Simulation summary

At the r2SCAN+rVV10 level, AgAlGeSe4 (I-4) shows a Ge–Se nearest-neighbor distance of 2.37 Å, an Al–Se nearest-neighbor distance of 2.41 Å and an Ag–Se nearest-neighbor distance of 2.64 Å. At the r2SCAN+rVV10 level, Ag2HgSnTe3S (Cm) shows a Sn–S nearest-neighbor distance of 2.44 Å, an Ag–S nearest-neighbor distance of 2.49 Å, an Ag–Te nearest-neighbor distance of 2.75 Å and a Hg–S nearest-neighbor distance of 2.75 Å. At the r2SCAN meta-GGA level, AuIrF6 (P-1) shows an Ir–F nearest-neighbor distance of 1.90 Å and an Au–F nearest-neighbor distance of 2.16 Å. At the r2SCAN meta-GGA level, InW3O9 (P6mm) shows a W–O nearest-neighbor distance of 1.89 Å and an In–O nearest-neighbor distance of 2.84 Å.